Simulation summary

Compound, Symmetry, Theory, Remark, K_0 [GPa]
ordered Sn0.25Ge0.5Si0.25O2, P2/m, MACE-MPA-0+D3(BJ) (machine-learned potential), -, 223
Mg2Sc6O, Fm-3m, PBEsol, -, 66
Co2Pt3Cu7, Cmmm, EAM (force field), -, 164
MoFe3Ir12, P4/mmm, PBEsol, not the ground state, 269
Cd2HgSSe2, P3m1, Stillinger-Weber (force field), -, 56
Ti2MoAu, P4/mmm, MACE-MPA-0 (machine-learned potential), -, 155
ordered Mg0.5Cd0.5S, Cm, r²SCAN, -, 61
Pt2Co3Cu3, C222, MACE-MPA-0 (machine-learned potential), -, 174
Ba2La2CoTe2O12, R-3, HSE06, -, 104
La2Ir2Ga3, C2/m, r²SCAN, -, 108
ZrIn2Ga, I4/mmm, PBEsol, -, 96
Zr6ZnBiSb, P-6, PET-OMAD-S (machine-learned potential), -, 100
Mg2Pd5Al, Pbam, EAM (force field), doubtful: it relaxed to a cell whose proportions differ from the given one's by over 8%, 124
VPd7, I4/mmm, SevenNet-l3i5 (machine-learned potential), -, 161
Cs2HfBr2Cl3I, Fmm2, PBEsol, -, 10
Li4Mg4Bi3As, P-43m, PBEsol, -, 37
SrGa2O4, Fd-3m, PBEsol, -, 146
MgYSc2Zn4, R-3m, HSE06, -, 66
YAg8, I4/mmm, PBEsol, -, 103
CuCdGaS3, Cm, PBEsol, -, 76
TiVCoAl, F-43m, MACE-MPA-0+D3(BJ) (machine-learned potential), -, 187
MgHf2Zr, P4mm, PET-OMAD-S (machine-learned potential), -, 76
La3YNi4O10, Pm, PBEsol, -, 146
Sc5Te3, P6_3/mcm, PET-OMAD-S (machine-learned potential), -, 74